Calculated properties

formula, space group, case, functional, remark, top zone-centre optical mode [1/cm]
Mg2La2Pd, "I4/mmm, tetragonal", (001) in-plane biaxial strain of +1.5%, HSE06 hybrid DFT, without LO-TO splitting, 211